Calculated properties

According to PBEsol, Tl2AlF6 (C2/m) has an average nearest-neighbor distance at the 5-coordinate Tl site of 2.503 Å.